Formula, Space group, System, Method, Atomisation energy per atom [eV per atom], experiment
matlockite-type SrClF, -, -, DFT (r2SCAN), 4.93, -
orthorhombic CuGeO₃, "Pmma, No. 51", -, DFT (r2SCAN), 4.62, -
KEuSiS4, P21, -, DFT (r2SCAN), 4.28, -
B2 YIr, Pm-3m, -, DFT (r2SCAN), 6.48, -
perovskite MgNi₃C, -, -, DFT (r2SCAN), 4.77, -
C15 LaRh₂, "Fd3̄m, No. 227", -, DFT (r2SCAN), 5.66, -
K4Nb6O17, Pna21, -, r2SCAN+rVV10, 6.27, -
P-phase NaNbO₃, "Pbcm, No. 57", -, DFT (r2SCAN), 5.95, -
chalcopyrite CdSnAs₂, -, -, DFT (r2SCAN), 2.72, -
antifluorite Na2S, Fm-3m, -, r2SCAN+rVV10, 3.05, cohesive energy = 2.94 eV per atom (heats of formation)
sphalerite (ZnS), -, r2SCAN-optimized structure, diffusion Monte Carlo, 3.08, cohesive energy = 609 kJ/mol (zinc blende)
La₅Ge₃, "P6₃/mcm, No. 193", -, DFT (r2SCAN), 4.72, -
Sr(OH)₂, "Pnma, No. 62", -, DFT (r2SCAN), 4.40, -
NaCl-type ThS, -, -, DFT (r2SCAN), 6.49, cohesive energy = 6.55 eV per atom (heat of atomization)
defect stannite HgIn₂Te₄, -, -, DFT (r2SCAN), 2.46, -
AlO(OH), "Pmn2₁, No. 31", -, DFT (r2SCAN), 5.37, -
TaCl5, C2/m, -, r2SCAN+rVV10, 4.14, -
Mo2BC, Cmcm, -, DFT (r2SCAN), 6.53, -
YAP (YAlO₃), -, -, r2SCAN+rVV10, 7.04, -
vacancy-ordered double perovskite Cs₂SnBr₆, "Fm3̄m, No. 225", -, DFT (r2SCAN), 2.85, -
zincblende ZnSe, "F4̄3m, No. 216", r2SCAN-optimized structure, RPA, 2.65, cohesive energy = 2.7 eV per atom (zincblende)
zircon-type ScPO₄, "I4₁/amd, No. 141", -, DFT (r2SCAN), 6.29, -
zincblende InSb, -, geometry optimized at the r²SCAN+rVV10 level, RPA, 2.77, cohesive energy = 2.8 eV per atom (zincblende)
CuFeS₂, "I4̄2d, No. 122", -, DFT (r2SCAN), 4.16, -
Ni3S2, R32, -, r2SCAN+rVV10, 4.62, cohesive energy = 4.3 eV per atom
β-pyrochlore RbOs₂O₆, -, -, DFT (r2SCAN), 5.09, -
TlCl, Pm-3m, -, DFT (r2SCAN), 2.85, cohesive energy = 508 kJ/mol (heats of formation)
spinel ZnGa₂O₄, -, -, r2SCAN+rVV10, 4.80, -
mixed-valence perovskite CsAuI₃, -, -, DFT (r2SCAN), 2.41, -
perovskite KCoF₃, -, -, r2SCAN+rVV10, 4.37, -
LaSbS₂Br₂, "P2₁/c, No. 14", -, r2SCAN+rVV10, 4.22, -
PbCuAsS₃, "Pmn2₁, No. 31", -, DFT (r2SCAN), 3.48, -